First-principles data

vdW-DF2 predicts that the neutral point defect $\mathrm{Se_{Te}}$ in Hg$_{2}$Zn$_{2}$Se$_{3}$Te (P$\bar{4}$m2) (supercell size: 32 atoms) has a computed gap between filled and empty levels of 0.000 eV.
GGA-PBEsol gives the point defect $\mathrm{Br_{Se}}$ in CdHg$_{3}$SeTe$_{3}$ (R3m) (1 of 4 replaced) a computed gap between filled and empty levels of 0.000 eV.
HSE predicts that the point defect $\mathrm{Fe_{Sn}}$ in perovskite CaSnO$_{3}$ (1 of 8 replaced) has a computed gap between filled and empty levels of 1.383 eV, a net spin moment of the cell of 4 μB and a largest spin moment on one atom of 3.524 μB.
HSE predicts that the neutral point defect $\mathrm{S_{i}}$ in ordered MoS$_{0.5}$Te$_{1.5}$ (P$\bar{6}$m2) (supercell size: 48 atoms) has a computed gap between filled and empty levels of 0.043 eV, a net spin moment of the cell of 0.000 μB and a largest spin moment on one atom of 0.000 μB.
GGA-PBEsol gives the point defect $\mathrm{Pb_{Sb}}$ (site 4 of 5) in BeSb$_{2}$ (C2/c) (Pb doping level: 2.08%) a computed gap between filled and empty levels of 0.000 eV.
r²SCAN gives the neutral point defect $\mathrm{H_{i}}$ in Pb$_{2}$Sn$_{2}$SeTe$_{3}$ (R$\bar{3}$m) (supercell size: 32 atoms) a computed gap between filled and empty levels of 0.000 eV.
GGA-PBEsol gives Cd$_{2}$ZnSeTe$_{2}$ (P3m1) a computed gap between filled and empty levels of 0.117 eV.
r²SCAN predicts that the point defect $\mathrm{Sb_{Co}}$ in B20 CoSi (P2$_{1}$3) (1 of 16 replaced) has a computed gap between filled and empty levels of 0.000 eV.
HSE gives the point defect $\mathrm{In_{Sn}}$ in HfSn$_{2}$PtS$_{8}$ (C2/m) (1 of 4 replaced) a computed gap between filled and empty levels of 0.000 eV.
r²SCAN predicts that the point defect $\mathrm{Sc_{Mo}}$ in beta-MoSi$_{2}$ (1 of 9 replaced) has a computed gap between filled and empty levels of 0.000 eV.
B3PW91 predicts that the neutral point defect $\mathrm{V_{As}}$ (site 5 of 6) in ordered In$_{0.125}$Al$_{0.875}$As (Pmm2) (supercell size: 32 atoms) has a computed gap between filled and empty levels of 0.000 eV and a largest spin moment on one atom of 0.061 μB.
BEEF-vdW predicts that the neutral point defect $\mathrm{V_{Ca}}$ (13-fold site) in Ca$_{2}$Pb (Pnma) (supercell size: 24 atoms) has a computed gap between filled and empty levels of 0.000 eV.